Simulation summary

Formula & Space group & System & Theory & Remark & Result \\
\hline
Al₂AuAgO₄ & P6̄m2, hexagonal & - & SevenNet-l3i5 (machine-learned potential) & - & energy of formation -1.9 eV/atom \\
InAu₅Ca₄ & P4/mmm, tetragonal & (1 1 0) slab, 7.6 Å slab & r2SCAN+SOC & doubtful: it includes the strain energy of another functional's geometry & surface energy 0.6 J/m2 \\
ZnCd₅S₄Se₂ & P3m1, trigonal & - & hybrid DFT (HSE06) & - & calculated widest gap near the Fermi level 1.670 eV; calculated gap between filled and empty levels 1.670 eV \\
SnZnBa & P6₃/mmc, hexagonal & (112̄0) slab, 4.6 Å slab & r2SCAN+SOC & doubtful: it includes the strain energy of another functional's geometry & surface energy 0.7 J/m2 \\
AuPd₂Zr & I4/mmm, tetragonal & Ag-for-Pd substitution (Ag_Pd), 1-in-16 replacement & DFT (r2SCAN) & - & substitution energy 1.2 eV \\
Zn₃Pt & Pmmn, orthorhombic & Pd-for-Pt substitution (Pd_Pt), 1-in-8 replacement & hybrid DFT (HSE06) & - & density of states within about 0.4 eV of the Fermi level 0.228 states/eV per atom \\
CuFeCl3Br & P1 & - & DFT (r2SCAN) & - & lattice constant a 5.497 Å; lattice constant b 5.548 Å; lattice constant c 6.437 Å \\
Al₄CuCo₃ & P2/m, monoclinic & (1 1 0) slab, 11.5 Å slab & AM05 & - & density of states within about 0.2 eV of the Fermi level 0.629 states/eV per atom \\